We ran r²SCAN+rVV10 with HSE06 band edges on the cubic GeTe (110)/cubic LaAlO3 (110) heterointerface and found that its valence offset (film less substrate) is 3.62 eV and its conduction offset (film less substrate) is -0.97 eV. We ran DFT (r2SCAN) on amorphous Dy0.9Si0.1O1.33N0.15 on 4H-SiC (remark: a learned potential made the glass) and found that its insulator density is 7.778 g/cm³ and its insulator's optical permittivity is 3.939. When the BiAlO3–CaHfxSn1−xO3 (x = 0.5) heterointerface grown on BiAl0.75Y0.25O3(001) is calculated with a dielectric-dependent hybrid + spin-orbit coupling, the hole barrier from the first layer into the second is 1.134 eV, the calculated first layer's gap is 2.864 eV and the calculated second layer's gap is 7.087 eV. We ran r²SCAN+rVV10 with HSE06 band edges on the tetragonal PbTiO3 (100)/cubic ZnSe (110) heterointerface and found that its valence offset (film less substrate) is -0.63 eV and its conduction offset (film less substrate) is -0.11 eV. We ran DFT (r2SCAN) on a ScAs contact to AlSb (110) and found that its interface energy is 1.14 J/m². When the cubic GeTe (111)/rhombohedral SbI3 (0001) heterointerface is calculated with r²SCAN+rVV10 with HSE06 band edges, the valence offset (film less substrate) is 1.97 eV and the conduction offset (film less substrate) is 0.06 eV. When the trigonal CaZn2P2 (0001)/monoclinic MgWO4 (010) heterointerface is calculated with r²SCAN+rVV10 with HSE06 band edges, the valence offset (film less substrate) is 4.04 eV and the conduction offset (film less substrate) is 0.72 eV. We ran r²SCAN+rVV10 on Fd-3m La2Hf2O7(110) on Fm-3m Cs2ZrCl6(110) and found that its work of separation is 0.52 J/m², its shortest distance across is 3.04 Å and its interface dipole is -0.29 eV.